cubic diamond (carbon), substitutional S (S_{C}) by G₀W₀@r2SCAN + r2SCAN relaxation energies (remark: an unsure finite-size correction; the host's gap may be too narrow; not converged with the cell's size; not checked against measurements) -> (+1/+2) charge transition level above the VBM 2.85 eV
extra Ru atom in OSG (SiCOH) in which one quarter of the bridges are CH₂, ensemble mean over amorphous models, lowest-energy site in each by HSE06 on r2SCAN geometries (remark: not checked against measurements; the glass is a bond-switching model; charge or spin leaves the guest in some cells; an electronic state is unsure; inside a band) -> (+2/+3) charge transition level above the VBM -0.91 eV
α-aluminium oxide in R3̄c, no. 167, interstitial Ni atom (Niᵢ), ground-state configuration in each charge state by HSE06 (remark: not checked against measurements) -> (0/+1) charge transition level above the VBM 6.22 eV, pressure coefficient of the (+1/0) transition level relative to the valence band maximum 9 meV/GPa, pressure coefficient of the (+1/0) transition level relative to the conduction band, as depth below the CBM 42 meV/GPa
3C-silicon carbide in F4̄3m, no. 216, Nb atom occupying a C lattice site (Nb_{C}) by DD-RSH-CAM (remark: a less sure level; less sure for a partly filled d or f shell) -> (0/+1) charge transition level above the VBM 2.39 eV, (0/+1) charge transition level below the CBM 0.05 eV